Simulation summary

| Formula | Symmetry | Case | Functional | Remark | Result | experiment |
|---|---|---|---|---|---|---|
| Sr3Ti2SnO9 | P-3m1, No. 164 | - | DFT-PBEsol | - | V/N 12.3 Å³ per atom | - |
| scheelite yttrium niobate | - | +1.6% biaxial strain in the (001) plane | DFT-PBEsol | without LO-TO splitting | highest phonon wavenumber at q = 0 (without LO–TO splitting) 773 cm-1 | unstrained YNbO4 (M fergusonite (monoclinic), C2/c): highest zone-centre phonon 815 cm⁻¹ (powder, Raman-active modes only, Raman spectroscopy) |
| Hg6S2Te3Se | Cm, No. 8 | - | DFT-r2SCAN | - | formation energy -0.18 eV/atom | - |
| Ga4In2PSb5 | P3m1, No. 156 | +2.4% biaxial strain in the (11-20) plane | MACE-MPA-0 (machine-learned potential) | - | V/N 31.2 Å³ per atom | - |